DFT results

formula & symmetry & theory & remark & energy relative to the Pmm2 order [meV/atom] \\
\hline
orthorhombic ordered Sn0.75Ge0.25O2 & Cmmm & rigid-ion Morse (force field) & - & -12.95 \\
cubic ordered Ba0.5Sr0.5TiO3 & Fm-3m & PET-OMAD-S (machine-learned potential) & doubtful: the cells may differ in a second way, such as a distortion that only some of them made, so their differences needn't come from the stated change & 7.104 \\